reaction step from MoOF4* and BH2* to MoOF3* and BH2F* on the Mo(110) facet | RPBE//rev-vdW-DF2 | energy barrier measured from the isolated adsorbed reactants 0.80 eV
surface reaction CH3C(CH)C(CH2)CH2* + O* ⟶ CH3C(C)C(CH2)CH2* + OH* on the Ru(10-15) slab | RPBE//rev-vdW-DF2 | energy barrier measured from the isolated adsorbed reactants 1.21 eV